First-principles data

Task: estimate the r²SCAN shifted to the HSE06 gap result for Ho1 K2 O6 Pu1 (Fm-3m) (remark: 4f levels left out).
Answer: long-wavelength index of refraction 2.14, ε_∞ 4.57, refractive index at a wavelength of 589 nm 2.27, constringence 9.1, direct absorption edge (α = 1 μm⁻¹) 3.18 eV and calculated blueshift of the absorption onset from the bandgap 0.03 eV

Q: What does r²SCAN+rVV10 shifted to the HSE06 gap give for Br8 K3 Pb1 Rb3 (R-3m)?
A: The long-wavelength index of refraction is 1.69, the ε_∞ is 2.86, the refractive index at a wavelength of 589 nm is 1.73, the Δn(λ → ∞) is 0.001, the optical birefringence at 589 nm is 0.001 and the constringence is 25.

Task: estimate the r²SCAN shifted to the HSE06 gap result for Ge2 Na2 O7 Pb2 (P-3).
Answer: long-wavelength index of refraction 1.94, ε_∞ 3.78, refractive index at a wavelength of 589 nm 2.01, Δn(λ → ∞) 0.064, optical birefringence at 589 nm 0.081 and constringence 21

Task: estimate the r²SCAN shifted to the HSE06 gap result for In2 Mg1 O4 (P4122).
Answer: long-wavelength index of refraction 1.92, ε_∞ 3.70, refractive index at a wavelength of 589 nm 1.98, Δn(λ → ∞) 0.002, optical birefringence at 589 nm 0.002 and constringence 19